First-principles data

Task: estimate the r2SCAN+rVV10 and r2SCAN result for monoclinic Hg₂CdS₃ (space group No. 9).
Answer: strongest IR peak position 190 cm^-1, integrated IR intensity (strongest peak) 716 km/mol, total infrared absorption intensity 2264 km/mol and highest longitudinal-optic (LO) polar mode frequency 296 cm^-1

Task: estimate the r2SCAN+U and HSE06 result for trigonal Ag₂FeGaO₄ (space group No. 164).
Answer: strongest IR peak position 351 cm^-1, integrated IR intensity (strongest peak) 2353 km/mol, total infrared absorption intensity 5167 km/mol and highest longitudinal-optic (LO) polar mode frequency 682 cm^-1

Q: What does r2SCAN+U and HSE06 give for CeB4O6(OH)2Cl (space group Cc)?
A: The strongest IR peak position is 1392 cm^-1, the integrated IR intensity (strongest peak) is 1804 km/mol, the total infrared absorption intensity is 13763 km/mol and the highest longitudinal-optic (LO) polar mode frequency is 3652 cm^-1.

Task: estimate the r2SCAN meta-GGA result for rhombohedral Sn₃W(PO₄)₆ (space group No. 146).
Answer: strongest IR peak position 872 cm^-1, integrated IR intensity (strongest peak) 7942 km/mol, total infrared absorption intensity 35774 km/mol and highest longitudinal-optic (LO) polar mode frequency 1289 cm^-1

Q: What does r2SCAN+rVV10 and HSE06 give for hexagonal K₆MnTe₄ (space group No. 186)?
A: The strongest IR peak position is 114 cm^-1, the integrated IR intensity (strongest peak) is 200 km/mol, the total infrared absorption intensity is 977 km/mol and the highest longitudinal-optic (LO) polar mode frequency is 189 cm^-1.

Q: What does r2SCAN and HSE06 give for CaCuF6 (space group P-1)?
A: The strongest IR peak position is 451 cm^-1, the integrated IR intensity (strongest peak) is 442 km/mol, the total infrared absorption intensity is 1813 km/mol and the highest longitudinal-optic (LO) polar mode frequency is 695 cm^-1.

Q: What does r2SCAN meta-GGA give for monoclinic La₂SiO₄(CN₂) (space group No. 14)?
A: The strongest IR peak position is 2042 cm^-1, the integrated IR intensity (strongest peak) is 2471 km/mol, the total infrared absorption intensity is 9496 km/mol and the highest longitudinal-optic (LO) polar mode frequency is 2098 cm^-1.

Q: What does r2SCAN meta-GGA give for monoclinic Y₃SbO₃ (space group No. 12)?
A: The strongest IR peak position is 359 cm^-1, the integrated IR intensity (strongest peak) is 1899 km/mol, the total infrared absorption intensity is 7723 km/mol and the highest longitudinal-optic (LO) polar mode frequency is 590 cm^-1.

Task: estimate the r2SCAN meta-GGA result for monoclinic BaMo₂TeO₉.
Answer: strongest IR peak position 568 cm^-1, integrated IR intensity (strongest peak) 991 km/mol, total infrared absorption intensity 12062 km/mol and highest longitudinal-optic (LO) polar mode frequency 946 cm^-1

Task: estimate the r2SCAN meta-GGA result for cubic TiRhBi (space group No. 216).
Answer: strongest IR peak position 208 cm^-1, integrated IR intensity (strongest peak) 1364 km/mol, total infrared absorption intensity 1407 km/mol and highest longitudinal-optic (LO) polar mode frequency 251 cm^-1

Task: estimate the r2SCAN+rVV10 and HSE06 result for orthorhombic Cs₃Fe₂S₄ (space group No. 62).
Answer: strongest IR peak position 276 cm^-1, integrated IR intensity (strongest peak) 406 km/mol, total infrared absorption intensity 1484 km/mol and highest longitudinal-optic (LO) polar mode frequency 366 cm^-1

Q: What does r2SCAN+rVV10 and r2SCAN give for CsYZnTe3 (space group Cmcm)?
A: The strongest IR peak position is 146 cm^-1, the integrated IR intensity (strongest peak) is 345 km/mol, the total infrared absorption intensity is 983 km/mol and the highest longitudinal-optic (LO) polar mode frequency is 203 cm^-1.

Task: estimate the r2SCAN meta-GGA result for alpha-NdB₃O₆.
Answer: strongest IR peak position 1419 cm^-1, integrated IR intensity (strongest peak) 2448 km/mol, total infrared absorption intensity 10057 km/mol and highest longitudinal-optic (LO) polar mode frequency 1570 cm^-1

Q: What does r2SCAN meta-GGA give for defect-spinel Al₂S₃?
A: The strongest IR peak position is 345 cm^-1, the integrated IR intensity (strongest peak) is 753 km/mol, the total infrared absorption intensity is 3186 km/mol and the highest longitudinal-optic (LO) polar mode frequency is 508 cm^-1.

Task: estimate the r2SCAN and HSE06 result for α-MnSe.
Answer: strongest IR peak position 134 cm^-1, integrated IR intensity (strongest peak) 685 km/mol, total infrared absorption intensity 685 km/mol and highest longitudinal-optic (LO) polar mode frequency 232 cm^-1

Q: What does r2SCAN and HSE06 give for orthorhombic Mn₂GeS₄ (space group No. 62)?
A: The strongest IR peak position is 263 cm^-1, the integrated IR intensity (strongest peak) is 375 km/mol, the total infrared absorption intensity is 2571 km/mol and the highest longitudinal-optic (LO) polar mode frequency is 438 cm^-1.

Q: What does r2SCAN meta-GGA give for Ba7Ti2Ta4O21 (space group R-3m)?
A: The strongest IR peak position is 199 cm^-1, the integrated IR intensity (strongest peak) is 12227 km/mol, the total infrared absorption intensity is 41519 km/mol and the highest longitudinal-optic (LO) polar mode frequency is 867 cm^-1.

Task: estimate the r2SCAN meta-GGA result for double perovskite NaCa₂IO₆.
Answer: strongest IR peak position 443 cm^-1, integrated IR intensity (strongest peak) 715 km/mol, total infrared absorption intensity 5305 km/mol and highest longitudinal-optic (LO) polar mode frequency 756 cm^-1

Q: What does r2SCAN+U and HSE06 give for Sr2YMoO6 (space group C2/m)?
A: The strongest IR peak position is 535 cm^-1, the integrated IR intensity (strongest peak) is 2042 km/mol, the total infrared absorption intensity is 12410 km/mol and the highest longitudinal-optic (LO) polar mode frequency is 759 cm^-1.

Q: What does r2SCAN and HSE06 give for triclinic NaCuZr₂F₁₁ (space group No. 2)?
A: The strongest IR peak position is 510 cm^-1, the integrated IR intensity (strongest peak) is 798 km/mol, the total infrared absorption intensity is 5082 km/mol and the highest longitudinal-optic (LO) polar mode frequency is 684 cm^-1.

Task: estimate the r2SCAN+rVV10 and r2SCAN result for hexagonal CsMgI₃ (space group No. 194).
Answer: strongest IR peak position 225 cm^-1, integrated IR intensity (strongest peak) 342 km/mol, total infrared absorption intensity 704 km/mol and highest longitudinal-optic (LO) polar mode frequency 252 cm^-1

Q: What does r2SCAN+rVV10 and r2SCAN give for WO(P2O7) (space group C2/m)?
A: The strongest IR peak position is 948 cm^-1, the integrated IR intensity (strongest peak) is 3190 km/mol, the total infrared absorption intensity is 13833 km/mol and the highest longitudinal-optic (LO) polar mode frequency is 1373 cm^-1.

Q: What does r2SCAN+rVV10 and r2SCAN give for hexagonal Sr₃BiN (space group No. 194)?
A: The strongest IR peak position is 395 cm^-1, the integrated IR intensity (strongest peak) is 2329 km/mol, the total infrared absorption intensity is 4382 km/mol and the highest longitudinal-optic (LO) polar mode frequency is 451 cm^-1.

Task: estimate the r2SCAN+rVV10 and r2SCAN result for Cu2In2Te3S (space group C2).
Answer: strongest IR peak position 277 cm^-1, integrated IR intensity (strongest peak) 350 km/mol, total infrared absorption intensity 1311 km/mol and highest longitudinal-optic (LO) polar mode frequency 297 cm^-1